Computed values

trigonal CaMg5Sb4 (P-3m1, trigonal); LDA; ΔE_f: -0.59 eV/atom
orthorhombic Y3Au2 (Cmmm, orthorhombic); HSE06; ΔE_f: -0.68 eV/atom
tetragonal Sc2NbGaC (P4/mmm, tetragonal); r²SCAN; ΔE_f: -0.62 eV/atom
monoclinic Pt3S2Se4 (Cm, monoclinic); LDA (remark: doubtful: it includes the strain energy of another functional's geometry); ΔE_f: -0.43 eV/atom
ZrInSeS (R3m); PBEsol; ΔE_f: -1.09 eV/atom
rhombohedral Al5PBi2Sb2 (R3m, rhombohedral); LDA; ΔE_f: -0.14 eV/atom
orthorhombic ScIrGa2 (Cmcm, orthorhombic); PBEsol; ΔE_f: -0.74 eV/atom
tetragonal ordered Rb2S0.5Se0.5 (P4/mmm, tetragonal); HSE06 (remark: doubtful: it includes the strain energy of another functional's geometry); ΔE_f: -1.12 eV/atom
cubic Ti4Pt4SnSi3 (P-43m, cubic); LDA; ΔE_f: -0.95 eV/atom
tetragonal SrCdZn (P4/nmm, tetragonal); HSE06; ΔE_f: -0.22 eV/atom
rhombohedral Al5N2As2Sb (R3m, rhombohedral); HSE06; ΔE_f: -0.35 eV/atom
triclinic Cr8MgGa (P-1, triclinic); HSE06; ΔE_f: 1.00 eV/atom